Computed values

Task: estimate the DFT-r2SCAN result for interstitial H in non-crystalline Ga-Sn oxide of metal ratio Ga:Sn = 1:1 (charge: +1, species: hydroxyl, metal neighbors of O: Ga 2.11 Å, Sn 2.11 Å, Ga 2.11 Å, H to next O: 1.96 Å) (remark: a learned potential made the glass; this method's wavenumbers just missed their lab check).
Answer: harmonic vibrational frequency of the O-H stretch 3448 cm-1, interatomic distance of the O–H bond 0.980 Å and net charge on H by Bader partitioning 0.61 e